CoIr8 in No. 139, (100) facet, t_film = 8.0 Å by DFT-r2SCAN → mean nearest-neighbour (NN) spacing 2.588 Å, slab thickness between the outermost nuclei 6.583 Å, minimum atomic pair distance r_min 2.546 Å
B8 AlAs, Te dopant on an As site, 1/18 substitution by OFR2 (remark: doubtful) → density of states N(E) averaged over approximately EF ± 0.4 eV 0.151 states/eV per atom
Ti2FeSi2 in No. 127, (100) facet, t_film = 6.0 Å by DFT-PBEsol (remark: doubtful: the cells may be in different spin or electronic states, so their differences needn't come from the stated change) → work function 4.30 eV
Hf3Si2 in No. 127, Sn dopant on a Si site, 1/12 substitution by DFT-PBEsol → density of states N(E) averaged over approximately EF ± 0.4 eV 0.653 states/eV per atom
ZrO2, (001) surface slab, ~8 Å thick, outermost O replaced by Se by WC → CBM depth below vacuum 5.14 eV
AlCu2Ba in No. 166, (10-10) facet, t_film = 6.2 Å by DFT-HSE06 (remark: doubtful: it includes the strain energy of another functional's geometry) → surface energy per unit area 1.00 J m-2
Pt4GaSn in P4/mmm, (101) surface, 3.4 Å film by DFT-r2SCAN → surface energy per unit area 1.31 J m-2
NiNbSi in No. 129, (100) facet, t_film = 5.3 Å by DFT-PBEsol → work function 4.43 eV